Calculated properties

Formula & Symmetry & Theory & Volume [Å3/atom] \\
\hline
Bi$_2$Si$_3$S$_9$ & #176 & HSE06 hybrid DFT & 27.0 \\
Ba$_2$PdPH & #11 & r2SCAN meta-GGA & 25.6 \\
Y$_4$Fe$_4$InGa & #12 & DFT-LDA & 18.7 \\
IrGeP & #31 & PET-OMat-S (machine-learned potential) & 16.3 \\
PbSn$_2$TeSe$_2$ & #139 & r2SCAN meta-GGA & 30.1 \\
CoNi$_5$ & #187 & r2SCAN meta-GGA & 10.6 \\
Ga6PAs5 & C2 & DFT (PBEsol) & 22.2 \\
Sc$_3$MnNi$_6$Cu$_6$ & #146 & PET-OMat-S (machine-learned potential) & 13.3 \\